diamond cubic Si (Fd-3m), In on Si's site next to interstitial Co, charge 0, spin 1, about C3v symmetry, nucleus: Co with 9 Si at 2.46 to 2.80 Å and 1 In at 2.57 Å, part of the defect and with the most spin by hybrid DFT (HSE06) (remark: transition-metal guests' couplings missed their lab check; the orbital term is left out, and may be large) → ⁵⁹Co principal A value of smallest magnitude -110 MHz, ⁵⁹Co principal hyperfine coupling constant (second largest in magnitude) -137 MHz, largest-magnitude ⁵⁹Co principal HFCC A_ii -137 MHz, core-polarization contribution to the isotropic hyperfine coupling of ⁵⁹Co -230 MHz